Simulation summary

Mg2Sc2Pt3 (R-3m) was studied in PET-MAD-S 1.6 (machine-learned potential), where its lowest zone-centre optic mode frequency (negative when imaginary) equals 68.31 cm-1.

Within DFT-PBEsol, BaCrF6 (R-3m) ((0001) plane strained biaxially by -1%) is found to have a lowest zone-centre optic mode frequency (negative when imaginary) of -27.30 cm-1.